DFT results

PBEsol ΔSCF on r²SCAN+rVV10 geometries predicts that a Cl atom (bonded to Hf, and to Mo of the surface) of intact adsorbed HfCl4 on Mo(110), with half a layer of O in threefold hollows (2×1) (coverage 0.89 per nm²) (remark: not checked against measurements; at best metastable, as a reacted form is lower) has a BE(Cl 2p3/2) + Φ(adsorbate-free surface) − BE(Cl 2p3/2, Cl bonded to Hf in HfCl₄ gas) of -2.01 eV.
RPBE ΔSCF on r²SCAN+rVV10 geometries gives a Cl atom (bonded to 3 Ru of the surface; one of 2 alike) of the adsorbed product of the step WCl4* → WCl3* + Cl* (earlier: WCl5 dissociates at its bond to Cl) on clean Ru(0001) (surface coverage 0.99 nm⁻²) (remark: not checked against measurements; the product may have lower forms) a BE(Cl 2p3/2) + Φ(adsorbate-free surface) − BE(Cl 2p3/2, Cl bonded to H in HCl gas) of -3.61 eV.
HSE06 ΔSCF on r²SCAN+rVV10 geometries predicts that a Cl atom (in AlCl; bonded to Al) of reacted AlCl (turned into AlClHO (with OH from the slab, on O and Si)) on OH-terminated α-cristobalite SiO₂(101) bearing 4.9 single Si–OH groups per square nanometer (surface coverage 0.61 nm⁻²) (remark: not checked against measurements; other products may be lower) has a core-level Cl 2p3/2 binding-energy shift (relative to Cl bonded to Al in gaseous aluminium monochloride) of -0.69 eV.
r²SCAN ΔSCF on r²SCAN+rVV10 geometries predicts that a Cl atom (in Cl3Hf; bonded to Hf; one of 2 alike) of the adsorbed product of the step O-H* + HfCl4 → O-HfCl3* + HCl on hydroxyl-covered monoclinic HfO₂(001) with a bridging OH density of 7.6 × 10¹⁴ cm⁻² (surface coverage 0.95 nm⁻²) (remark: not checked against measurements; the product may have lower forms) has a ΔBE(Cl 2p3/2) vs. Cl bonded to Hf in HfCl₄(g) of -2.78 eV, an initial-state term of ΔEB(Cl 2p3/2) relative to Cl attached to Hf in HfCl₄ gas of -1.77 eV and a screening contribution to the Cl 2p3/2 binding energy shift with respect to Cl bound to Hf in gaseous HfCl₄ of -1.01 eV.